Simulation summary

r²SCAN predicts that a film, in (110) orientation, of CuMoZr2 (~7 Å thick, outermost Cu replaced by Au) has a DOS within ~0.2 eV of EF of 0.960 states/eV per atom.
r²SCAN gives the (11-20) surface of Ti3AgS6 in R-3 (8.8 Å film) a DOS within ~0.2 eV of EF of 0.399 states/eV per atom.
SOGGA predicts that the (010) surface of InGeTe3 in P21/m (10.6 Å film) has a DOS within ~0.2 eV of EF of 0.404 states/eV per atom.
PBEsol gives Au9Sn in C2/m, #12 a DOS within ~0.2 eV of EF of 0.300 states/eV per atom, a Hill shear modulus of 16.90 GPa, a modulus of elasticity (Hill average) of 48.90 GPa, a Poisson's ratio νH in the Hill approximation of 0.447, a longitudinal wave velocity of the polycrystalline aggregate of 3.143 km s⁻¹ and a transverse sound velocity vt of the polycrystalline aggregate of 0.972 km s⁻¹.
PBEsol predicts that PtSr2Zn(010) surface in Amm2, #38 (d_slab = 8.9 Å) (remark: doubtful) has a DOS within ~0.2 eV of EF of 0.514 states/eV per atom.
HISS predicts that the (001) surface of HfCoGe in Pnma (3.6 Å film) has a DOS within ~0.2 eV of EF of 0.421 states/eV per atom.
LDA gives AuMg3Pd(010) surface in Cmcm, #63 (d_slab = 7.9 Å) (remark: doubtful) a DOS within ~0.2 eV of EF of 0.293 states/eV per atom.
r²SCAN gives Ga2MnRh3(11-20) surface in P-3m1, #164 (d_slab = 4.2 Å) a DOS within ~0.2 eV of EF of 0.701 states/eV per atom, a spin polarisation near the Fermi level of 13.95 % and a largest single-site spin moment (m_max) of 3.985 Bohr magnetons.